{"formula": "monoclinic ZrO2", "sg": "P21/c", "case": "Y on Zr's site next to a vacancy of O, charge 0, spin 1/2, on the O site with 3 Zr at a mean 2.09 Å, about C1 symmetry, nucleus: Zr with 6 O at 2.04 to 2.26 Å, with the most spin", "xc": "hybrid DFT (HSE06)", "remark": "hardly checked against measurements for such a metal; much of the isotropic part may be the PAW potential's error; the isotropic part is numerically unsure by about 3 MHz; the orbital term is left out, and may be large; the isotropic part lacks core polarization", "smallest-magnitude principal value of the ⁹¹Zr hyperfine tensor [MHz]": -67.4, "intermediate-magnitude principal value of the ⁹¹Zr hyperfine tensor [MHz]": -76.4, "largest-magnitude principal value of the ⁹¹Zr hyperfine tensor [MHz]": -117}